LAK run on WMoCo6 in No. 187 (remark: doubtful) finished: magnetic moment per atom = 0.5 μ_B/atom
DFT (r2SCAN) run on Fe7Sn in No. 139, uniaxial strain ∥ [001]: -3% finished: magnetic moment per atom = 2.2 μ_B/atom
mBEEF run on LaNiO6I in No. 149 finished: magnetic moment per atom = 0.2 μ_B/atom
optB88-vdW run on Cr2PdTe6 in No. 162, uniaxial strain ∥ [11-20]: +1% finished: magnetic moment per atom = 0.6 μ_B/atom
DFT-PBEsol run on MgFeIr in No. 74, ferromagnetic alignment finished: magnetic moment per atom = 0.7 μ_B/atom
BEEF-vdW run on CoRu5Sn6 in No. 12 finished: magnetic moment per atom = 0.3 μ_B/atom
HSE03 run on TiZnCd2 in No. 123, with the lattice vectors of TiZnIn2 finished: magnetic moment per atom = 0.5 μ_B/atom
DFT-PBEsol run on MnPtNi4 in No. 65 finished: magnetic moment per atom = 1.0 μ_B/atom
DFT (LDA) run on Ti2MnSe3S3 in Cm finished: magnetic moment per atom = 0.3 μ_B/atom
DFT (r2SCAN) run on Pd5Ni4 in No. 71 finished: magnetic moment per atom = 0.6 μ_B/atom
MS1 run on Co4Ni4N in No. 139, uniaxial strain ∥ [001]: +3.6% finished: magnetic moment per atom = 1.0 μ_B/atom
DFT-PBEsol run on CoRu2Ni2 in No. 107 (remark: doubtful) finished: magnetic moment per atom = 0.2 μ_B/atom
r2SCAN+D3(BJ) run on CuAgIrBr6 in No. 146 finished: magnetic moment per atom = 0.1 μ_B/atom
DFT-PBEsol run on TiV2CrN4 in No. 10 finished: magnetic moment per atom = 0.3 μ_B/atom
DFT (LDA) run on Co2Al in No. 194 finished: magnetic moment per atom = 0.6 μ_B/atom
DFT-PBEsol run on Ti3NbRu3Co in No. 38 finished: magnetic moment per atom = 0.2 μ_B/atom
TASK run on Cd3MnS3Se in No. 38, +2% biaxial strain parallel to (001) finished: magnetic moment per atom = 0.6 μ_B/atom
MVS run on La2MnZnAs2S2 in No. 115, -0.5% biaxial strain parallel to (100) finished: magnetic moment per atom = 0.0 μ_B/atom
hybrid DFT (HSE06) run on MnAg3Se4 in No. 121, opposite spins on successive (101) layers finished: magnetic moment per atom = 0.0 μ_B/atom
DFT (r2SCAN) run on NiCoPd3Al in No. 187 finished: magnetic moment per atom = 0.5 μ_B/atom
TM run on manganese mononitride in No. 139, +2% biaxial strain parallel to (001) finished: magnetic moment per atom = 0.0 μ_B/atom
DFT-PBEsol run on Ti4Ir2Co4NiPtAl4 in No. 121, under uniaxial strain of +2% in the [001] direction, other dimensions fixed finished: magnetic moment per atom = 0.2 μ_B/atom
DFT (r2SCAN) run on Sr2HfFeO6 in Fm-3m finished: magnetic moment per atom = 0.2 μ_B/atom
DFT (r2SCAN) run on Fe4Al3 in I4/mmm finished: magnetic moment per atom = 1.3 μ_B/atom
DFT (LDA) run on CoRhCl6 in No. 148 finished: magnetic moment per atom = 0.4 μ_B/atom
BEEF-vdW run on Ca2FeNi3P4 in No. 115 (remark: not the ground state) finished: magnetic moment per atom = 0.2 μ_B/atom
OFR2 run on PtCo4Pd in No. 156 finished: magnetic moment per atom = 1.3 μ_B/atom
rVV10 run on HfZrVS6 in No. 8, spin-polarized, FM finished: magnetic moment per atom = 0.1 μ_B/atom
DFT (r2SCAN) run on BaOsPtO6 in No. 163 finished: magnetic moment per atom = 0.2 μ_B/atom
hybrid DFT (HSE06) run on ScTiTa2O8 in No. 3 finished: magnetic moment per atom = 0.1 μ_B/atom
DFT (r2SCAN) run on SrCuCrS3 in No. 63, ferromagnetic alignment finished: magnetic moment per atom = 0.5 μ_B/atom
hybrid DFT (HSE06) run on NbCr2MnO8 in No. 8 finished: magnetic moment per atom = 0.7 μ_B/atom